First-principles data

(1 0 0) monoclinic Al<sub>2</sub>Ni<sub>2</sub>O<sub>7</sub> surface (space group C2/m), spin polarization neglected | r2SCAN | valence band maximum below the vacuum level 8.26 eV
(1 2 -1) triclinic K<sub>2</sub>Ba<sub>7</sub>O<sub>16</sub> surface (space group P-1) | r2SCAN | valence band maximum below the vacuum level 3.68 eV
monoclinic OsAc<sub>3</sub> (space group C2/m) | isotropic Eliashberg theory in r²SCAN | r2SCAN-based critical temperature within the isotropic Migdal–Eliashberg formalism 0.6 K
monoclinic Bi<sub>4</sub>Pb<sub>7</sub>Te<sub>11</sub>Se<sub>2</sub> (space group C2/m) | Boltzmann equation in r²SCAN+rVV10 | off-diagonal share of the lattice thermal conductivity at 300 K from r2SCAN Boltzmann transport 47.00 % | ratio of κ<sub>L</sub> in the most conductive direction to that in the least conductive at 300 K (Boltzmann transport, r²SCAN) 2.26 | lowest directional κ<sub>L</sub> at 300 K (r2SCAN, phonon BTE) 0.30 W/(m·K) | r2SCAN Boltzmann-equation mean phonon linewidth relative to frequency at 300 K 5.10 % | average κ<sub>L</sub> at 300 K (BTE, r2SCAN) 0.47 W/(m·K)